Simulation summary

r2SCAN predicts that ZrTiCr4 (space group P-3m1) has a N_4d(E_F) of Zr in states/(eV·Zr atom) of 0.32, a N_3d(E_F) of Ti in states/(eV·Ti atom) of 0.44 and a N_3d(E_F) of Cr in states/(eV·Cr atom) of 0.63. HSE06 gives NaCaGdF6 (space group P3) a calculated lowest direct bandgap of 9.79 eV. r2SCAN gives the 99Ru Mössbauer spectrum of PuRu2 (space group Fd-3m) an isomer shift (IS) at the Ru site relative to Ru metal of 0.16 mm/s, a Ru Mössbauer quadrupole coupling constant e²qQ of -0.64 mm/s, an electric field gradient (EFG) V_zz at ruthenium nuclei of -8.22 ×10²¹ V/m² and a (V_xx − V_yy)/V_zz at the Ru site of 0.00. r2SCAN gives AuSn2P (space group R-3m) a number of 5d electrons per gold atom in filled states of 9.6, a centre of gravity of the occupied Au 5d states with respect to the Fermi energy of -4.83 eV, a number of 5s electrons per tin atom in filled states of 1.6, a centre of gravity of the occupied Sn 5s states with respect to the Fermi energy of -6.81 eV, a number of 5p electrons per tin atom in filled states of 2.3 and a centre of gravity of the occupied Sn 5p states with respect to the Fermi energy of -3.95 eV. r2SCAN gives Li4MnPu3Se8 (space group R-3m) a number of 3d electrons per manganese atom in filled states of 5.3, a centre of gravity of the occupied Mn 3d states with respect to the Fermi energy of -3.26 eV, a number of 6d electrons per plutonium atom in filled states of 2.2, a number of 5f electrons per plutonium atom in filled states of 5.2, a centre of gravity of the occupied Pu 5f states with respect to the Fermi energy of -1.27 eV and a number of 4p electrons per selenium atom in filled states of 4.7. r2SCAN predicts that La3Fe (space group Pnma) has an enthalpy of formation of 0.15 eV atom⁻¹. r2SCAN+rVV10 predicts that Cs3In2H4 (space group C2/c) has a mean Bader atomic volume of cesium of 42.6 Å3, a mean Bader atomic volume of indium of 42.8 Å3 and a mean Bader atomic volume of hydrogen of 14.1 Å3. r2SCAN+rVV10 predicts that Ba2MgBiAs (space group Cmc21) has a Pugh's ductility index (B/G) of 1.71, a longitudinal speed of sound of 3.39 km/s, a S-wave velocity V_S of 1.94 km/s, a mean sound velocity v_m of 2.16 km/s, a Debye temp. of 195 K and a theoretical minimum κ_L of 0.37 W/(m K). r2SCAN+rVV10 gives Cs2NaLi2I5 (space group C2/m) an energy above the ground-state hull of 0.0 meV/atom, a cohesion energy of 2.89 eV atom⁻¹, a calculated density of 3.99 g/cc and a formation energy with SOC of -1.557 eV atom⁻¹. r2SCAN predicts that Ta3W6Mo (space group P21/m) has an enthalpy of formation of -0.10 eV atom⁻¹. r2SCAN+rVV10 shifted to the HSE06 gap predicts that Al4SnTe7 (space group Pmn21) has a refractive index for 589 nm light polarised parallel to the a-axis of 3.09, a refractive index along the b axis at 589 nm of 3.05 and a c-axis refractive index at 589 nm of 3.22. r2SCAN gives V12P7 (space group P-6) an unscreened free-electron (Drude) plasma energy of 1.37 eV, a smallest eigenvalue of the unscreened plasma frequency tensor of 1.14 eV, a lowest volume plasmon energy E_p of 22.02 eV, a −ε′/ε″ (633 nm) of 0.12, a solar absorptance α_s (opaque) of 38 % and a fraction of daylight transmitted by a 10-nm-thick film of 19 %. r2SCAN predicts that Ni3Ga (space group P63/mmc) has a bare plasma frequency ω_pl of 2.76 eV, an rms electron group velocity at E_F of 2.16 ×10⁵ m/s, an interconnect figure of merit ρλ of 15.8 ×10⁻¹⁶ Ω m², a minimum plasma energy ħω_p of 2.01 eV, a maximum Drude plasma frequency of 3.84 eV and an electrical resistivity times electron mean free path (ρ·λ) for transport along the best axis of 8.82 ×10⁻¹⁶ Ω m². r2SCAN gives Sc3Nb (space group I4/mmm) an unscreened free-electron (Drude) plasma energy of 2.45 eV, a smallest eigenvalue of the unscreened plasma frequency tensor of 2.27 eV, a lowest volume plasmon energy E_p of 6.71 eV, a −ε′/ε″ (633 nm) of 0.33, a solar absorptance α_s (opaque) of 39 % and a fraction of daylight transmitted by a 10-nm-thick film of 27 %. r2SCAN predicts that HfZr3Cu2 (space group P4mm) (remark: metallic, and in good metals electrons carry most of the heat) has a κ_el at room temperature from the Wiedemann–Franz relation of 21 W/(m K), a Pugh's ductility index (B/G) of 2.29, a longitudinal speed of sound of 4.70 km/s, a S-wave velocity V_S of 2.47 km/s, a mean sound velocity v_m of 2.76 km/s, a Debye temp. of 307 K and a theoretical minimum κ_L of 0.75 W/(m K). r2SCAN predicts that PtIn7GeO8 (space group F-43m) has an optical absorption per unit volume of a small spherical particle in water between 400 and 700 nm of 7.7 μm²/μm³ and an optical absorption per unit volume of a small spherical particle in water between 700 and 1350 nm of 0.68 μm²/μm³. r2SCAN predicts that K2S3O6 (space group Pnma) has an electron DOS mass m_de of 5.3 m₀, an effective density of states in the conduction band at room temperature of 3.1e+20 per cm³, an energy separation to the next conduction band of 0.00 eV, a m_h* of 6.0 m₀, a m_h* (DOS) of 6.8 m₀ and an effective DOS N_v (T = 300 K) of 4.5e+20 per cm³. r2SCAN+U predicts that Bi2MnSbO8 (space group Cmmm) has an enthalpy of formation of -1.42 eV atom⁻¹. r2SCAN gives Cu8Ag (space group I4/mmm) an enthalpy of formation of 0.04 eV atom⁻¹. r2SCAN+U gives MnFe3(PO4)4 (space group Pm) an elastic tensor component C11 of 128 GPa, an elastic tensor component C12 of 7.9 GPa, an elastic tensor component C13 of 40.8 GPa, an elastic tensor component C22 of 157 GPa, an elastic tensor component C23 of 0.4 GPa and an elastic tensor component C33 of 155 GPa. r2SCAN predicts that Y5Rh2O12 (space group C2/m) has a site-projected magnetic moment of Rh of 0.70 μ_B. r2SCAN predicts that BaSr14La (space group P4/mmm) has an enthalpy of formation of 0.03 eV atom⁻¹. r2SCAN+rVV10 predicts that C20H8CoN6S8 (space group P-1) has an elastic tensor component C11 of 16.6 GPa, an elastic tensor component C12 of 7.7 GPa, an elastic tensor component C13 of 12.7 GPa, an elastic tensor component C22 of 19.6 GPa, an elastic tensor component C23 of 7.7 GPa and an elastic tensor component C33 of 33.6 GPa. r2SCAN gives Zr6C4Sb (space group Cmcm) a bare plasma frequency ω_pl of 2.52 eV, an rms electron group velocity at E_F of 4.47 ×10⁵ m/s, an interconnect figure of merit ρλ of 35.7 ×10⁻¹⁶ Ω m², a minimum plasma energy ħω_p of 1.63 eV, a maximum Drude plasma frequency of 3.00 eV and an electrical resistivity times electron mean free path (ρ·λ) for transport along the best axis of 23.7 ×10⁻¹⁶ Ω m².